At the AM05 level, a thin (11-20)-oriented layer of BaLaAu4 (thickness t ≈ 7 Å (ordered-cell indices), Pt substitution at the outermost Au sites) shows a work function Φ of 3.14 eV. At the r2SCAN level, Pt substituting for Pd (10-fold site) in Ti3Co2Pd2As4 in Pm (1 in 6) shows a ΔE_sub of 0.03 eV. According to HSE06, the C_N defect (site 2 of 4) in rhombohedral Ga5N4As in No. 160 (substitution level 1/16) (remark: doubtful) has a ΔE_sub of 1.13 eV. At the TM level, Au substituting for Pd in PtPd2In in P4/mmm (6.25% Au) shows a D(E) averaged from about 0.4 eV below to about 0.4 eV above E_F of 0.730 states/eV per atom. At the HSEsol level, the neutral In_Ag defect (site 2 of 5) in tetragonal Ag14InSn in No. 123 (32-atom supercell) shows a D(E) averaged from about 0.4 eV below to about 0.4 eV above E_F of 0.260 states/eV per atom. At the LDA level, orthorhombic Sc6Te5BrS6 in No. 44 (intermediate pair) (remark: doubtful: it includes the strain energy of another functional's geometry) shows a pair interaction energy (negative = attractive) of 0.028 eV. At the vdW-DF3-opt2 level, hexagonal Sc2CoAl3 in No. 194 shows a D(E) averaged from about 0.4 eV below to about 0.4 eV above E_F of 0.757 states/eV per atom. According to PBEsol, Ga substituting for Si in ZnSiO3 in Ibam (1 in 8) (remark: doubtful: the moment doesn't fit the electron count, so bands are partly filled on this k-mesh) has a net magnetic moment of the simulation cell (spin only) of 0.807 μ_B and a maximum local spin moment of 0.187 μ_B. At the LDA level, Au8Ga2Sb in C2/m shows a calculated band-gap energy of 0.00 eV. According to r2SCAN, TaCo4Ga3 in I4/mmm has a lattice constant a of 4.112 Å, a length of lattice vector c of 11.63 Å, a calculated density of 10.57 g/cm3, a nearest-neighbor distance averaged over all atoms of 2.507 Å and a shortest interatomic contact of 2.497 Å. According to HSE06, monoclinic CuZnF5 in No. 15 (remark: not the ground state) has a lattice constant a of 8.352 Å, a b of 6.142 Å and a length of lattice vector c of 7.265 Å. At the PET-OMat-S (machine-learned potential) level, Mo4AsP7 in P1 shows a volume per atom of 15.1 Å^3/atom. According to HSE06, the Pd_Ni defect (4-fold site) in orthorhombic Ca2Ni3ZnSi4 in No. 21 (substitution level 1/9) has a ΔE_sub of -0.91 eV. According to PET-MAD-S 1.6 (machine-learned potential), the Ga_Nb defect (next to 3 S and 3 Se) in trigonal ordered NbSnS3.5Se0.5 in No. 156 (substitution level 1/6) (remark: doubtful: it includes the strain energy of another functional's geometry) has a ΔE_sub of 2.06 eV. According to PBEsol, Sc2LiAlGa in Pmc21 has a formation energy from the elements of -0.36 eV/atom. At the r2SCAN level, orthorhombic MgY3Ir2RhZn2(010) surface in No. 38 (18.5 Å thick film) shows a D(E) averaged from about 0.2 eV below to about 0.2 eV above E_F of 0.423 states/eV per atom.